First-principles data

Task: estimate the r²SCAN result for a neutral Ga_In center in a sheet of ordered In0.25Ga0.75Se0.75S0.25 (32-atom cell, from the pure elements).
Answer: ΔEf -0.26 eV

Q: What does optB88-vdW give for a neutral V_In center in cubic Ni4AuIn (F-43m) (24-atom cell, from the pure elements) (remark: not the ground state; doubtful: it includes the strain energy of another functional's geometry)?
A: The ΔEf is 1.82 eV.

Q: What does PET-OMAD-S (machine-learned potential) give for a neutral B vacancy in ScCuB (Cmcm) (30-atom cell, from the pure elements)?
A: The ΔEf is 2.70 eV.

Task: estimate the mBEEF result for a neutral In_i center in monoclinic In2GaAl3P6 (Pm) (24-atom cell, from the pure elements) (remark: doubtful: it includes the strain energy of another functional's geometry).
Answer: ΔEf 4.28 eV

Task: estimate the PET-OMAD-S (machine-learned potential) result for a neutral v_Ta center (site 2 of 5) in trigonal Ta5VC3 (P3m1) (36-atom cell, from the pure elements).
Answer: ΔEf 4.91 eV

Q: What does WC give for a neutral V_B center (site 1 of 4) in rhombohedral InB4N4P (R3m) (40-atom cell, from the pure elements) (remark: doubtful: it includes the strain energy of another functional's geometry)?
A: The ΔEf is 2.14 eV.

Q: What does PBEsol give for a neutral Nb vacancy (5-fold site) in BaNb5O8 (P4/m) (28-atom cell, from the pure elements)?
A: The ΔEf is 3.65 eV.

Q: What does SevenNet-l3i5 (machine-learned potential) give for a neutral V_Rh center in cubic HfRhPdSn (F-43m) (32-atom cell, from the pure elements)?
A: The ΔEf is 1.02 eV.

Q: What does PBEsol give for a neutral Au interstitial in Ba6Au2Al (Fmmm) (27-atom cell, from the pure elements)?
A: The ΔEf is -0.82 eV.

Q: What does PBEsol give for a neutral Ar interstitial in LaRhGa6 (P4/mmm) (32-atom cell, from the pure elements)?
A: The ΔEf is 5.54 eV.

Q: What does PBEsol give for a neutral In_i center in monoclinic Sr6AgIn (C2/m) (32-atom cell, from the pure elements)?
A: The ΔEf is -0.42 eV.

Task: estimate the SCAN+rVV10 result for a neutral Cu interstitial in monoclinic BaCO3 (P21/m) (40-atom cell, from the pure elements) (remark: doubtful: it includes the strain energy of another functional's geometry).
Answer: ΔEf 4.13 eV

Task: estimate the vdW-DF-cx result for a neutral H_i center in tetragonal PH4Br (P4/nmm) (48-atom cell, from the pure elements) (remark: doubtful: it includes the strain energy of another functional's geometry).
Answer: ΔEf 2.44 eV

Q: What does rev-vdW-DF2 give for a neutral Ba vacancy (site 2 of 2) in BaPdTe (P-6m2) (36-atom cell, from the pure elements) (remark: doubtful: it includes the strain energy of another functional's geometry)?
A: The ΔEf is 3.18 eV.

Task: estimate the vdW-DF3-opt2 result for a neutral Ge_Ti center (next to 4 Ge and 1 Si) in tetragonal ordered TiVGe0.5Si0.5 (P4mm) (24-atom cell, from the pure elements).
Answer: ΔEf 3.44 eV

Q: What does PBEsol give for a neutral V_Al center (next to 1 As and 3 P) in monoclinic ordered Ga0.25Al0.75P0.75As0.25 (Cm) (32-atom cell, from the pure elements)?
A: The ΔEf is 4.83 eV.